Simulation summary

Task: estimate the DFT (r2SCAN) result for SnSiP2 in I-42d, No. 122.
Answer: average volume per atom 21.7 Å³/atom

Q: What does DFT (PBEsol) give for Ta3Zr2CN4 in P3m1, No. 156?
A: The elastic constant C33 is 750.9 GPa, the elastic constant C44 is 130.5 GPa, the Poisson's ratio from the Hill-averaged bulk and shear moduli is 0.249, the longitudinal acoustic velocity (polycrystalline average) is 6.730 km s⁻¹, the transverse elastic wave velocity in the polycrystal is 3.889 km s⁻¹ and the elastic Debye temperature θD is 573.0 K.